formula; space group; system; theory; result
Co3Pt2Ni3; P-4m2, tetragonal; +1.6% (001) biaxial strain; DFT (LDA); "density of states within about 0.2 eV of the Fermi level 1.308 states/eV per atom; spin polarisation near the Fermi level -54.96 %; largest spin moment on one atom 1.665 μB; energy relative to the unstrained cell 4.691 meV/atom"
body-centered cubic titanium; -; -; DFT-PBEsol; "density of states within about 0.2 eV of the Fermi level 2.145 states/eV per atom; mean Fermi velocity 3.133 10⁵ m/s; energy relative to the hcp structure 101.6 meV/atom"